Calculated properties

When a C atom (bonded to H, O and 2 C) of intact adsorbed AlMe2(OiPr) on Ir(111)-(2×2) with 0.25 ML of O in fcc sites (0.98 nm⁻² coverage) is calculated with PBEsol ΔSCF on r²SCAN+rVV10 geometries (remark: not checked against measurements; at best metastable, as a reacted form is lower), the core-level C 1s binding-energy shift (relative to C bonded to H, O and 2 C in gaseous AlMe2(OiPr), after adding the adsorbate-free surface's work function) is -0.94 eV. We ran HSE06 on r²SCAN geometries on an intrinsic stacking fault (ISF) on the (111) plane of random zincblende Ga0.25Al0.75As (segregation-free) (remark: the same calculation in r2SCAN missed its lab check) and found that its planar fault energy is 27.2 mJ/m². When the (11-25)[1-100] symmetric tilt grain boundary in hcp Ti is calculated with LDA + Landauer transport (remark: the same calculation in r2SCAN missed its lab check; a lower structure may exist; may depend on the cell's size; its magnetic state is unsure), the spin-up specific resistance is 6.90 fΩ m² and the specific resistance, ↓ spin channel only is 6.90 fΩ m². We ran PBE0-D3(BJ)//ωB97X-D3(BJ) on the gas-phase dissociative electron attachment e⁻ + ZnEt(OtBu) → ZnEt⁻ + OtBu (remark: not checked against measurements) and found that its thermochemical onset at 0 K is 2.89 eV. When the N_O defect in amorphous InGaZnO4 (-1 charge state, nitride N coordinated by one Zn (1.88 Å) and three In (2.10, 2.11, 2.20 Å)) is calculated with r²SCAN (remark: a learned potential made the glass), the highest defect-mode frequency in the harmonic, fixed-host approximation is 680 1/cm and the Bader charge on that N atom is -1.54 e. When gaseous dmae (name: 2-dimethylaminoethoxyl radical) is calculated with B2GP-PLYP-D3(BJ)//ωB97X-D3(BJ) (remark: not checked against measurements), the vertical IP is 8.21 eV, the adiabatic ionization energy (rearranged cation) is 4.72 eV, the vertical electron affinity (VEA) is 1.59 eV and the anion VDE is 2.04 eV. We ran LAK on r²SCAN geometries on a Zn atom (bonded to 4 O at 1.91 to 2.04 Å) in amorphous In-Ga-Zn oxide (In:Ga:Zn = 1:1:2) (defect-free, quenched sample 3) (remark: such values missed their lab check; a learned potential made the glass) and found that its zinc-67 quadrupolar coupling C_Q is 19.3 MHz. We ran HISS on interstitial F in amorphous Ga-Zn-O with an Ga/Zn atomic ratio of 2/1 (site of a twofold-coordinated fluoride anion at charge -1, F–Ga and F–Zn distances of 1.91 and 1.96 Å respectively, Fermi energy at the conduction band edge, with respect to ½F2) (remark: a learned potential made the glass; not checked against measurements; one site in one model) and found that its E_form, charge state -1 is -3.69 eV. We ran ωB97M-V//ωB97X-D3(BJ) on gaseous Ru(iPrCp) (name: (isopropylcyclopentadienyl)ruthenium) (remark: a ground state's spin is unsure) and found that its Ru 5s contribution to the orbital occupied by the extra electron at the optimized anion geometry is 79 %, its fraction of the relaxed anion's excess-electron orbital outside the occupied free-atom shells is 16 % and its r_rms (added-electron orbital, anion at its optimized geometry) is 2.7 Å. When a free-standing (101) film of 6 cation layers cut from rutile (P42/mnm) TiO2 (at -2% biaxial strain, bare) is calculated with one-shot HSE06 on r²SCAN+rVV10 orbitals and geometries (remark: not checked against measurements), the surface formation energy (mean of both faces, relative to the equally strained crystal) is 1.14 J/m2. When a free-standing (-111) film of 5 cation layers cut from monoclinic (P21/c) HfO2 (with 3 NH3 taken up on each face per 44 Å² cell) is calculated with r²SCAN+rVV10 (remark: not checked against measurements), the ⟨dM–NH2⟩ for surface μ_2-NH2 is 2.26 Å, the Bader group charge averaged over surface NH2 species with 2-fold cation coordination is -0.63 e, the average M–NH3 bond length for surface NH3 coordinated to 1 cation is 2.42 Å, the average Bader charge on surface NH3 species coordinated to 1 metal atom is 0.04 e, the ⟨dM–O⟩ for surface μ_3-O is 2.11 Å and the mean Bader charge qB of μ_3-O at the surface is -1.32 e. We ran r²SCAN+rVV10 on a free-standing (111) film of 5 cation layers cut from monoclinic (P21/c) Hf0.5Zr0.5O2 (Hf and Zr in alternate planes, 1×2 cell, bare) (remark: not checked against measurements) and found that its ⟨dM–O⟩ for surface μ_2-O is 2.00 Å, its mean Bader charge qB of μ_2-O at the surface is -1.26 e, its ⟨dM–O⟩ for surface μ_3-O is 2.15 Å, its mean Bader charge qB of μ_3-O at the surface is -1.33 e, its ⟨dM–O⟩ for surface μ_4-O is 2.21 Å and its mean Bader charge qB of μ_4-O at the surface is -1.35 e.